Within SevenNet-0 (machine-learned potential), monoclinic Cl2 F4 Rb3 Rh1 in C2/m (remark: doubtful: the cell and its end members may not have kept one structure) is found to have an energy of mixing from Rb3RhCl6 and Rb3RhF6 in the P-3m1 structure of 29.17 meV/atom.